{"compound": "amorphous InGaZnO4 (cooled at 3 K/ps)", "system": "O atom (bonded to 3 Ga; 2.98 Å from the defect) at an O vacancy (charge 0; the missing O was bonded to 1 In and 2 Ga; nearest metals Ga at 1.5 Å, Ga at 1.7 Å, In at 2.4 Å, In at 3.2 Å and Ga at 3.6 Å)", "method": "HSE06 on r2SCAN geometries", "remark": "such values missed their lab check; a learned potential made the glass", "C_Q (e²qQ/h) of ¹⁷O [MHz]": 6.38}